When zinc-blende GaP (F-43m) (-0.5% biaxial strain in the (001) plane) is calculated with DFT (PBEsol), the volumetric mass density is 4.184 g/cm^3, the mean nearest-neighbor separation is 2.350 angstrom, the shortest P–neighbor distance in the first coordination shell is 2.350 angstrom, the longest center-to-vertex distance in the P coordination polyhedron is 2.350 angstrom and the perpendicular strain ε_⊥ along the (001) normal is 0.403 %. Experimentally, unstrained GaP (zinc blende, F-43m) has a density of 4.1 g/cm³ (direct measurement).
When InVNAs (R3m, no. 160) is calculated with r2SCAN meta-GGA (remark: doubtful), the volumetric mass density is 6.131 g/cm^3, the mean nearest-neighbor separation is 2.177 angstrom, the lattice constant a is 3.037 angstrom, the lattice constant c is 25.90 angstrom and the mean bond length between the V site and its 3 nearest neighbours is 1.882 angstrom.
We ran DFT (PBEsol) on AgCuRu (P3m1) and found that its volumetric mass density is 10.89 g/cm^3, its mean nearest-neighbor separation is 2.614 angstrom, its lattice constant a is 2.681 angstrom, its lattice constant c is 6.673 angstrom and its mean bond length between the Ru site and its 12 nearest neighbours is 2.698 angstrom.
We ran r2SCAN meta-GGA on CaC6 (Pm-3m, no. 221) and found that its volumetric mass density is 2.943 g/cm^3, its mean nearest-neighbor separation is 1.530 angstrom, its lattice constant a is 3.985 angstrom and its mean bond length between the C site and its 5 nearest neighbours is 1.778 angstrom.